First-principles data

intermetallic Nb3Ru4Cu (I4/mmm), neutral vacant Nb site (8-fold site), 32-atom cell | DFT (PBEsol) | DOS near E_F (about ±0.4 eV) 0.583 states/eV per atom
intermetallic Pt8Ag (I4/mmm) | HSE03 | DOS near E_F (about ±0.4 eV) 0.864 states/eV per atom
NiAs-type titanium monoselenide, Sc substituting for Ti, 1 in 18 | DFT (PBEsol) | DOS near E_F (about ±0.4 eV) 0.620 states/eV per atom
CuAl2Se4 (copper aluminum selenide) (P-42m) | HSE06 hybrid DFT | DOS near E_F (about ±0.4 eV) 0.393 states/eV per atom
intermetallic ScCoCuSn (F-43m), neutral Co-on-Sc antisite defect, 32-atom cell | AM05 | DOS near E_F (about ±0.4 eV) 0.720 states/eV per atom | spin polarization near the Fermi level -6.28 % | total magnetic moment per cell 1.547 μ_B | largest local spin magnetic moment μ_spin 1.137 μ_B
Hf4Ti3C2N5 (R3m), P substituting for N (site 2 of 5), 20% P | MS0 | DOS near E_F (about ±0.4 eV) 0.316 states/eV per atom
intermetallic MoIr6Rh (P-6m2), neutral vacant Ir site (site 1 of 2), 24-atom cell | r2SCAN meta-GGA | DOS near E_F (about ±0.4 eV) 0.929 states/eV per atom
CaYPt4Sn2 (P-6m2), Au substituting for Pt (next to 3 Ca, 4 Pt, 3 Sn and 1 Y), 1 in 16 | r2SCAN+SOC | DOS near E_F (about ±0.4 eV) 0.449 states/eV per atom
intermetallic Ca5Hg3 (Fmmm), Ga substituting for Hg (9-fold site), 1 in 12 | r2SCAN meta-GGA | DOS near E_F (about ±0.4 eV) 0.823 states/eV per atom
LaPdSi (lanthanum palladium silicide) (P2_13), Y substituting for La, 1 in 8 | r2SCAN meta-GGA | DOS near E_F (about ±0.4 eV) 0.487 states/eV per atom
Au2AgCuIn2 (P-4m2), neutral Cu interstitial, 24-atom cell | DFT (PBEsol) | DOS near E_F (about ±0.4 eV) 0.342 states/eV per atom
Ba4Ni (Fdd2), neutral H interstitial, 30-atom cell | vdW-DF2 | DOS near E_F (about ±0.4 eV) 0.973 states/eV per atom
AuCu5Sn6 (R-3) | HSE06 hybrid DFT | DOS near E_F (about ±0.4 eV) 0.288 states/eV per atom
intermetallic TiCu2 (Fd-3m) | HISS | DOS near E_F (about ±0.4 eV) 0.365 states/eV per atom | spin polarization near the Fermi level -4.16 % | largest local spin magnetic moment μ_spin 1.797 μ_B
ordered Sc2P0.5As0.5Bi (P2/m), neutral vacant Bi site (site 2 of 2), 32-atom cell | HSE03 | DOS near E_F (about ±0.4 eV) 0.313 states/eV per atom
intermetallic MoRu5Co (P3m1), Cu substituting for Ru (site 4 of 10), 3.33% Cu | DFT (PBEsol) | DOS near E_F (about ±0.4 eV) 0.990 states/eV per atom | spin polarization near the Fermi level -0.56 % | largest local spin magnetic moment μ_spin 1.133 μ_B
Th5Pb4 (P63/mcm), Sb substituting for Pb (9-fold site), 1 in 16 | SCAN+rVV10 | DOS near E_F (about ±0.4 eV) 0.753 states/eV per atom
Ni5Pt3Si4 (nickel platinum silicide) (I-42m) | HSE06 hybrid DFT | DOS near E_F (about ±0.4 eV) 0.278 states/eV per atom | VRH shear modulus G 67.00 GPa | Young's modulus (Voigt–Reuss–Hill average) 180.7 GPa | largest normal-mode wavenumber at the simulation cell's Brillouin-zone center 436.9 cm^-1 | energy of mixing ΔE_mix (reference states: Pt2Si and Ni2Si, both in space group I4/mmm) -32.70 meV atom⁻¹ | Poisson's ratio (Voigt–Reuss–Hill average) 0.349
intermetallic FeCoPt6Cu8 (P-1) | r2SCAN+rVV10 | DOS near E_F (about ±0.4 eV) 0.464 states/eV per atom | spin polarization near the Fermi level -28.34 % | largest local spin magnetic moment μ_spin 3.268 μ_B | energy of mixing ΔE_mix (reference states: CoPt3Cu4 and FePt3Cu4, both in space group C2/m) -2.518 meV atom⁻¹
Pt3TeSSe4 (P3m1) | HSE12s | DOS near E_F (about ±0.4 eV) 0.157 states/eV per atom
intermetallic Y4Ag (I4/m), neutral Y interstitial, 25-atom cell | MS0 | DOS near E_F (about ±0.4 eV) 1.245 states/eV per atom
MoCoGa (I4mm), neutral Mo-on-Ga antisite, 27-atom cell | DFT (PBEsol) | DOS near E_F (about ±0.4 eV) 0.735 states/eV per atom | spin polarization near the Fermi level 7.16 % | largest local spin magnetic moment μ_spin 0.491 μ_B
intermetallic Co2PdNi (P-6m2), neutral vacant Ni site, 36-atom cell | r2SCAN meta-GGA | DOS near E_F (about ±0.4 eV) 0.974 states/eV per atom | spin polarization near the Fermi level -68.70 % | largest local spin magnetic moment μ_spin 2.106 μ_B
intermetallic CoPtZn2 (P4/mmm) | DFT (PBEsol) | DOS near E_F (about ±0.4 eV) 0.781 states/eV per atom | spin polarization near the Fermi level -59.14 % | largest local spin magnetic moment μ_spin 0.967 μ_B
Sc3GeS2 (P-3m1), Ta substituting for Sc (next to 6 S), 8.33% Ta | r2SCAN+SOC | DOS near E_F (about ±0.4 eV) 0.387 states/eV per atom
ordered Hf0.5Ti0.5NbO4 (Pm), neutral vacant Nb site (site 2 of 2), 24-atom cell | r2SCAN+D3(BJ) | DOS near E_F (about ±0.4 eV) 0.597 states/eV per atom
intermetallic Pd2CuAl4 (P4/mmm) | r2SCAN+SOC | DOS near E_F (about ±0.4 eV) 0.288 states/eV per atom
RhAl3 (P42/mnm), Fe substituting for Rh, 1 in 8 | DFT (PBEsol) | DOS near E_F (about ±0.4 eV) 0.288 states/eV per atom
Ta6CrAlC4 (tantalum chromium aluminum carbide) (P-6m2) | mBEEF | DOS near E_F (about ±0.4 eV) 0.317 states/eV per atom
Sc6IrTe2 (P31m), Co substituting for Ir, 1 in 6 | DFT (PBEsol) | DOS near E_F (about ±0.4 eV) 1.038 states/eV per atom
intermetallic Ta3W2Mo (P3m1), vanadium substituting for Mo, 1 in 6 | DFT (PBEsol) | DOS near E_F (about ±0.4 eV) 0.768 states/eV per atom
intermetallic NbAu2 (P6/mmm), Y substituting for Nb, 1 in 9 | r2SCAN meta-GGA | DOS near E_F (about ±0.4 eV) 0.324 states/eV per atom